uncovered (110) surface of TiO2 with the rutile structure, ordered monolayer of the carboxylic acid C13H10O2 (R-COOH → RCOO* + H*, R = biphenyl-4-yl, H* on a surface anion)
functional: rev-vdW-DF2
remark: this kind of calculation missed its lab check; sensitive to the slab's thickness; at one density or more, not every molecule is bonded to the surface; at one density or more, protons moved, so the layer isn't quite the equation's product
packing density with the lowest energy per molecule (out of 2.61, 3.49 and 5.23): 2.61 molecules/nm²

bare TiN(100), ordered monolayer of the sulfonic acid C10H5F17O3S (R-SO3H → RSO3* + ½ H2, R = 1H,1H,2H,2H-perfluorodecyl)
functional: optB88-vdW on rev-vdW-DF2 geometries
remark: this kind of calculation missed its lab check
packing density with the lowest energy per molecule (out of 2.8, 3.2 and 3.74): 3.74 molecules/nm²

unmodified NiAl (110) surface, ordered monolayer of the phosphonic acid C18H39O3P (R-PO(OH)2 → RPO3* + H2, R = octadecyl)
functional: rev-vdW-DF2
remark: this kind of calculation missed its lab check; at one density or more, the molecules pull a cation off the surface, and may etch it
packing density with the lowest energy per molecule (out of 3.46 and 4.33): 3.46 molecules/nm²

bare GaN(10-10), ordered monolayer of the phosphonic acid C6H6F9O3P (R-PO(OH)2 → RPO3H* + H*, R = 1H,1H,2H,2H-perfluorohexyl, H* on a surface anion)
functional: BEEF-vdW on rev-vdW-DF2 geometries
remark: this kind of calculation missed its lab check; at one density or more, protons moved, so the layer isn't quite the equation's product
packing density with the lowest energy per molecule (out of 2.03, 2.43 and 3.04): 3.04 molecules/nm²

α-Al2O3 (surface orientation (1-102), no adsorbates), ordered monolayer of the alcohol C12H26O (R-OH → RO* + H*, R = dodecyl, H* on a surface anion)
functional: rev-vdW-DF2
remark: this kind of calculation missed its lab check
packing density with the lowest energy per molecule (out of 2.74 and 4.11): 4.11 molecules/nm²

adsorbate-free β-phase Ga2O3(010), ordered monolayer of the phosphonic acid C10H6F17O3P (R-PO(OH)2 → RPO3H* + H*, R = 1H,1H,2H,2H-perfluorodecyl, H* on a surface anion)
functional: optB88-vdW on rev-vdW-DF2 geometries
remark: this kind of calculation missed its lab check; at one density or more, protons moved, so the layer isn't quite the equation's product; at one density or more, includes a rearrangement of the surface
packing density with the lowest energy per molecule (out of 1.46 and 2.91): 1.46 molecules/nm²

unmodified AlN (10-10) surface, ordered monolayer of the thiol C6HF5S (R-SH → RS* + H*, R = pentafluorophenyl, H* on a surface anion)
functional: optB88-vdW on rev-vdW-DF2 geometries
remark: this kind of calculation missed its lab check
packing density with the lowest energy per molecule (out of 2.59, 3.24 and 4.32): 3.24 molecules/nm²

bare wurtzite ZnO(10-10), ordered monolayer of the amine C18H39N (R-NH2 → RNH2*, R = octadecyl)
functional: optB88-vdW on rev-vdW-DF2 geometries
remark: this kind of calculation missed its lab check
packing density with the lowest energy per molecule (out of 2.98, 3.98 and 4.47): 2.98 molecules/nm²